When Ca1 Cu1 Rh1 in Ima2 is calculated with r²SCAN, the formation energy is -0.18 eV per atom.

We ran r²SCAN on Sr2BeSi2O7 in P-421m and found that its electronic permittivity by r2SCAN is 2.82.